amorphous indium gallium zinc oxide with an atomic ratio of In:Ga:Zn = 5:1:6, O atom (of a hydroxyl; neighbours In at 2.24 Å (which has 6 O), In at 2.28 Å (6 O), In at 2.34 Å (6 O); H at 0.996 Å; 1.0 Å from the defect) at interstitial H (charge +1; as a hydroxyl; nearest metals Zn at 2.4 Å, In at 2.5 Å, In at 2.6 Å, In at 2.7 Å and In at 3.0 Å); HSE06 ΔSCF on r²SCAN geometries (remark: a learned potential made the glass; the structure isn't a minimum in HSE06; without the cell's charged background, about 0.2 eV higher per unit of positive charge); E_B(O 1s) − ⟨E_B(O 1s, defect-free film)⟩: 1.24 eV
bare amorphous InGaZnO4, band of the symmetric Zn-C stretch of CH3 bonded to two Zn (one mode per cell) at the reacting site after the step AlMe2* → AlMe* + Me* (earlier: AlMe3 monomer dissociates at its bond to Me), 1.2 nm² cell; rev-vdW-DF2 (remark: such values missed their lab check in r2SCAN+rVV10; one small patch, and a learned potential made the glass; the product may have lower forms); harm. freq.: 455 cm-1
H3PO4-mediated hydrolytic B-O cleavage of B(OH)F-OSi(OH)3 (a cluster representing borosilicate glass) in water, 3 further explicit waters, etchant at 1 mol/L, associative path; ωB97M-V/SMD//B3LYP-D4 (remark: this method missed its lab check; no saddle was found, so a constrained structure stands in for it); G(TS4) − G(separated reactants) for B-O cleavage at 25 °C: 37.3 kJ/mol
substitutional fluorine impurity (F_O) in an amorphous oxide of Ga and Zn in the atomic ratio 1:2, mean over sites; HSE (remark: a learned potential made the glass; not checked against measurements; some of its traps are shallow in r2SCAN, and may ionise in a larger cell); (+1/-1) level's depth below the conduction band minimum: -0.36 eV
reaction AlH3(N(CH3)3)* → AlH3* + N(CH3)3* on Al-terminated Al3Ti(110) precovered with 7.1 CH3 per nm², 1.4 nm² cell; RPBE//rev-vdW-DF2 (remark: an adsorbed state may be short-lived; the layer has a lower arrangement that the search missed; the search may have missed a lower arrangement of the layer; the layer is metastable; the reactant is unbound in this method, so this means little; the top lies below the separated reactants or products); transition-state energy relative to the adsorbed reactant: -0.15 eV
the aqueous equilibrium [Fe(C3H2O4)2(H2O)2]⁻ + C3H2O4²⁻ ⇌ [Fe(C3H2O4)3]³⁻ + 2 H2O, ligand, in any protonation state: malonate; ωB97M-V/SMD//B3LYP-D4 with no outer waters (remark: this method missed its lab check; the method's mean absolute error on like measurements is 9.3 log units); log10 of the association constant at 25 °C: 12.9; standard Gibbs energy of reaction (Δ_rG°) at 25 °C: -73.5 kJ/mol
Mo(110), with half a layer of O in threefold hollows (2×1), one impact of a neutral 25 eV Ar atom, incident along the normal, on a line that passes 0.97 Å from Mo 0.1 Å below the top and 1.70 Å from Mo at the top, slab at 0 K, depths below the host's highest atom, negative above it; r²SCAN molecular dynamics (remark: one trajectory, not a mean); instantaneous slab kinetic energy (t = 1.2 fs): 0.00 eV; instantaneous slab kinetic energy (t = 7.1 fs): 0.00 eV; instantaneous slab kinetic energy (t = 13 fs): 0.00 eV; instantaneous slab kinetic energy (t = 19 fs): 0.01 eV; instantaneous slab kinetic energy (t = 25.4 fs): 0.30 eV; instantaneous slab kinetic energy (t = 30.2 fs): 2.86 eV
adsorbate-free Rh(111), band of the twist of NH2 bonded to N and Rh (mixed with the rock of NH2 bonded to N and Rh; one mode per cell) at the reacting site after the step N2H4 → NHNH2* + H* (N2H4 dissociates at a bond to H), 1.0 nm² cell; r²SCAN+rVV10 (remark: such values missed their lab check in r2SCAN+rVV10; the product may have lower forms); harm. freq.: 1222 cm-1; harmonic frequency ω of the deuterated analog (D for H): 927 cm-1
initially unterminated α-Al2O3(0001) carrying O-to-2 F replacements at 10.2 per nm², recoil ejection of AlF from the surface, kick along the outward normal to the group AlF as a whole with ligands that it shared with its neighbours, which has 1 Al-O, 3 Al-F and 1 F-Al bonds to the surface and whose Al lies 2.74 Å below the highest atom, 1.37 nm² cell at 0 K, one trajectory after a recoil of 19.17 eV; r²SCAN molecular dynamics; polar angle of the AlF3 flight direction upon escape from the surface: 19 °; translational kinetic energy of AlF3 parallel to the surface at the moment of escape: 0.05 eV; ro-vibrational KE of AlF3 upon detachment from the surface: 2.21 eV; E_k(slab) when the AlF3 gets clear of the surface: 4.21 eV; greatest atomic displacement in the substrate at the instant the recoiling AlF3 escapes: 4.09 Å
aqueous conversion of [PbBr(H2O)4]⁺ (roughly square pyramidal, singlet) to [PbBr(H2O)2]⁺ (trigonal pyramidal, singlet), balanced by liquid water; PBE0-D3(BJ)/SMD//B3LYP-D4 with no outer waters (remark: not checked against measurements); Gibbs energy change under standard-state conditions at 25 °C: -8.1 kJ/mol
parallel bilayer of GaSe-type AlS sliding from AbbA BccB to AbbA CaaC stacking, sites lettered from the bottom, anions in capitals; optB86b-vdW (remark: not checked against measurements; this method probably binds layers somewhat too strongly); E_b: 19.68 meV Å⁻²; interlayer slip barrier: 12.20 meV per unit cell; energy barrier per unit area for interlayer sliding: 1.111 meV Å⁻²
indium gallium oxide (amorphous, 2 In per 1 Ga), O atom (bonded to 2 In and 1 Ga at 1.81 to 2.12 Å), defect-free, quenched sample 7; HSE06 on r²SCAN geometries (remark: such values missed their lab check; a learned potential made the glass); ¹⁷O quadrupole coupling constant (C_Q): 5.66 MHz
bare Si0.5Ge0.5(100), with buckled dimers (p(2×2)), F atom (bonded to Ge of the surface) of reacted SF6 (split into F3S (on Ge), F (on Ge) and 2 × F (on Si)), coverage 0.82 per nm²; r²SCAN ΔSCF on r²SCAN+rVV10 geometries (remark: its lab check passed, but had no case like this; one random arrangement of the alloy; other products may be lower); E_B(F 1s) (adsorbate-free surface E_vac = 0, calibrated to one experimental line): 688.92 eV
TiN in Fm-3m, no. 225, ordered substitutional alloy with Ir occupying 1/8 of the Ti sites, neutral Ti7IrN8 cell of symmetry Fm-3m, in tension along [100], other stresses relaxed; RPBE; tensile stress (true) at 10% extension: 10.2 GPa; tensile stress (true) at 12.5% extension: 13.6 GPa; tensile stress (true) at 15% extension: 16.5 GPa; tensile stress (true) at 17.5% extension: 18.5 GPa; tensile stress (true) at 20% extension: 19.6 GPa; tensile stress (true) at 22.5% extension: 19.8 GPa
solid La(C13H28N3)3 (C13H28N3 has SMILES CC(C)N=C([N-]C(C)C)N(C(C)C)C(C)C), molecular crystal, space group P21/c, 4 formula units per primitive cell, hypothetical packing copied from the Ce analogue; rev-vdW-DF2 (remark: this method missed its lab check on differences between like compounds; this functional's sublimation energies depend on the pseudopotentials); sublimation energy excluding zero-point and thermal contributions: 184.6 kJ/mol; Δ_subH at 298 K (approximated by static Δ_subE − 2RT): 179.6 kJ/mol; negative of the intermolecular contribution to the lattice energy (−U_inter): 195.4 kJ/mol; negative of the intramolecular strain energy in the crystal: -10.8 kJ/mol
CoAl in Pm-3m, no. 221, mode I cleavage on (110), cut between atomic planes 1.99 Å apart, with Co and Al outermost on both sides; RPBE on rescaled r²SCAN geometries (remark: not checked against measurements); relaxed cleavage energy (sum over both faces, 1×1 cell): 3.92 J/m^2
amorphous HfO2 bearing 6.7 OH groups per square nanometer, Si atom (bonded to 2 C and 2 Cl, and to O of the surface) of intact adsorbed SiMe2Cl2, coverage 0.84 per nm²; HSE06 ΔSCF on r²SCAN+rVV10 geometries (remark: not checked against measurements; one small patch, and a learned potential made the glass; at best metastable, as a reacted form is lower; a bond of the surface opens); core-level Si 2p3/2 binding-energy shift (relative to Si bonded to 2 C and 2 Cl in gaseous SiMe2Cl2): -1.64 eV
amorphous Ga2O3 (a-Ga2O3), Ga atom (bonded to 4 O; 3.45 Å from the defect) at interstitial H (charge -1; as a hydroxyl; nearest metals Ga at 2.4 Å, Ga at 2.4 Å, Ga at 2.6 Å, Ga at 2.6 Å and Ga at 2.6 Å); LAK on r²SCAN geometries (remark: such values missed their lab check; a learned potential made the glass; metals trap two of the electrons; includes a lasting rearrangement of the glass); C_Q(⁷¹Ga): 8.7 MHz
4H-SiC, vanadium substitutional on silicon complexed with a silicon-on-carbon antisite, 4H polytype, charge +3, on the C site with 4 Si at 1.88 to 1.90 Å, atom: C with 4 Si at 1.92 to 1.99 Å and 1 V at 2.08 Å, 2.1 Å from the defect; r²SCAN ΔSCF (remark: such values missed their lab check); ΔE_B(C 1s) relative to the same site in the perfect lattice: 1.87 eV; C 1s core-level binding energy shift relative to the average over C sites in the perfect crystal: 1.84 eV; initial-state contribution to the C 1s core-level shift relative to the same site in the perfect crystal: 2.21 eV; final-state contribution to the C 1s core-level shift relative to the same site in the perfect crystal: -0.34 eV
Pnma NiSi(010) ∥ TaN(0001) (WC-type, Ta-terminated) coincidence interface with B on an Si site, most stable site, one solute atom per 1.42 nm², matched at 5:19 surface cells, rotated by 7.4°, TaN strained by 3.5% and -3%; r²SCAN (remark: an idealized interface, with no sites tried inside the TaN); solute-to-nearest-Si distance for the B solute: 2.00 Å; solute-to-nearest-Ta distance for the B solute: 2.25 Å; solute-to-nearest-Ni distance for the B solute: 2.27 Å; Bader charge of the B solute: -1.57 e; V_Vor(B solute): 11.4 Å³
transition state for hydrolytic cleavage of the Hf-O bond of the Hf(OH)3-OHf(OH)3 cluster of HfO2 under acid attack by H3O⁺ in water, 4 further explicit waters, etchant at 1 mol/L, hydrolysis; at this point: Hf-O breaks; ωB97M-V/SMD//B3LYP-D4; Wiberg bond order (WBO) of the hafnium–oxygen bond to the leaving group: 0.08; central Hf atomic charge (IAO): 1.81 e; IAO charge q(O) of the leaving atom: -0.81 e
zinc-blende CdTe in F-43m, no. 216, sodium interstitial (Na_i), with the pure elements as reservoirs; r²SCAN+rVV10 with HSE06 band edges (remark: a lower state may be missing; not checked against measurements); formation energy (E_F = E_g/2): -1.05 eV; equilibrium charge state for a mid-gap Fermi level: 1 e
Ni3Si in Pm-3m, no. 221, vacancy-assisted scandium migration, starting from Sc on Ni's site and a vacancy of Ni, whose lowest pair has Sc moved to Si's site; optB86b-vdW on r²SCAN geometries (remark: the same calculation in r2SCAN missed its lab check; an upper bound); diffusion activation energy at constant vacancy concentration: 0.72 eV
aqueous-phase Sn–O bond scission by HF + H3O⁺ in the SnO2 model cluster Sn(OH)F2-OSn(OH)3, 3 further explicit waters, etchant at 1 mol/L, its parts already together, a path on which the metal first binds the new group; PBE0-D3(BJ)/SMD//B3LYP-D4 (remark: this method missed its lab check; the metal has fewer neighbors than in many solids, so may react far more easily than its film; the metal may hold too few waters; ωB97M-V's barriers on metals are below measured ones; forms with a further bridge, which can be much lower, were left out); free energy of activation ΔG_act (25 °C, max. rise from reactants or any prior minimum): 75.2 kJ/mol; common logarithm of the transition-state theory (TST) rate per bond per second with 1 molar pre-associated etchant at 25 °C: -0.4
zinc-blende GaP in F-43m, no. 216, tin substitutional on phosphorus (SnP), in its lowest form at each charge; r²SCAN (remark: the spin is unsure; not checked against measurements); lowest eigenvalue of the elastic dipole tensor in charge state +1, with the Fermi level at the VBM (positive for lattice expansion): 6.7 eV; intermediate principal value of the elastic dipole tensor (positive = expansive) for charge state +1, Fermi level at the VBM: 6.7 eV; highest principal component of the elastic dipole tensor, P_max (charge state +1, Fermi level at the valence band maximum, positive for expansion of the host): 13.6 eV
pristine (10-10) surface of wurtzite ZnO, ordered monolayer of the carboxylic acid C13H26O2 (R-COOH → RCOO* + H*, R = dodecyl, H* on a surface anion); BEEF-vdW on rev-vdW-DF2 geometries (remark: this kind of calculation missed its lab check); surface density that minimises the energy per adsorbed molecule (2.98, 3.98 and 4.47 compared): 2.98 molecules/nm²
adsorbed Zn monomer on ML 1T-PtSe2; r²SCAN+rVV10; nearest-neighbour distance to Se at the saddle point for the most facile hop: 2.98 Å; vertical distance above the clean surface's outermost atom at the saddle of the minimum-barrier hop: 2.34 Å; net Bader charge at the saddle point of the lowest-energy hopping path: 0.15 e; magnitude of the adatom's Hirshfeld spin moment at the transition state of the lowest-barrier hop: 0.00 μ_B
gas-phase protolysis Sc(Me-amd)Cp2 + HCl → ScCp2Cl + HMe-amd, HMe-amd: N,N'-dimethylacetamidine, Me-amd: N,N'-dimethylacetamidinate; r²SCAN-D4//ωB97X-D3(BJ) (remark: the same calculation in ωB97M-V missed its lab check on activation energies); relative enthalpy ΔH of the singlet TS in step 2 of 2 at 298 K (separated reactants as zero): -16.9 kJ/mol
F-43m CdTe host with antimony incorporated at 6.25% of the tellurium lattice positions (9.0×10²⁰ cm⁻³), periodic array of neutral dopants, at the undoped r2SCAN+rVV10 lattice; r²SCAN (remark: not checked against measurements); average linear lattice strain if the cell were allowed to relax: -0.068 %; dopant lattice expansion coefficient β = (Δa/a)/N: -0.75 Å³; calculated strain-only band gap change ΔE_g on doping: 0.007 eV
solid V2(OiPr)8, molecular crystal, space group P-1, 1 formula unit per primitive cell; r²SCAN-D4//rev-vdW-DF2 (remark: the same calculation in rev-vdW-DF2 missed its lab check on differences between like compounds; melting and decomposition are ignored; this method overstates metal-organics' vapor pressures, on average over tenfold); log₁₀(P_sat/Pa) at 0 °C: -0.2; log₁₀(P_sat/Pa) at 25 °C: 1.5; log₁₀(P_sat/Pa) at 50 °C: 3.0; log₁₀(P_sat/Pa) at 100 °C: 5.4; sublimation point at 1 Torr: 307 K
hydrogen-covered germanium (001) 2×1 surface, reaction Ge2H6(g) + H* → GeH3* + GeH4(g) (exchange with a surface group; the molecule's Ge atom gives one of its own H atoms to the leaving group, and takes the surface's) at a surface Sn atom next to Ge, 2.56 nm² cell; r²SCAN+rVV10 (remark: not checked against measurements; a lower path may exist; the path's product lies well above the lowest); energy barrier of the reverse surface reaction, from adsorbed products: 0.73 eV
elementary step SiH3N(CH3)2* → SiH2N(CH3)2* + H* on the Si termination of Mo3Si(110) at 17.7 nm⁻² Mo precoverage, 1.35 nm² cell; rev-vdW-DF2 (remark: this method missed its lab check on clean surfaces' barriers; it may split as it lands; the saddle is mainly another motion than the bond's breaking); transition-state energy relative to the adsorbed reactant: 0.36 eV